compound & case & functional & displacement of the Gd atom from the lattice site (charge +1) [Å] \\
\hline
tetragonal hafnium oxide & Gd atom occupying a Hf lattice site (Gd$_{\mathrm{Hf}}$) & r2SCAN meta-GGA & 0.11 \\